Calculated properties

1. Al<sub>2</sub>Ru<sub>3</sub>Cr (Cmmm): r2SCAN logarithmic derivative of the magnetic moment with respect to volume 4.55, bulk modulus B 228 GPa
2. MnZr<sub>6</sub>Si<sub>2</sub> (P-62m): r2SCAN logarithmic derivative of the magnetic moment with respect to volume 1.87, bulk modulus B 109 GPa
3. Pt<sub>3</sub>PdFe<sub>4</sub> (Pmmm): r2SCAN logarithmic derivative of the magnetic moment with respect to volume 0.35, bulk modulus B 208 GPa
4. Pt<sub>4</sub>RhNb (Cmmm): r2SCAN logarithmic derivative of the magnetic moment with respect to volume 10.1, bulk modulus B 261 GPa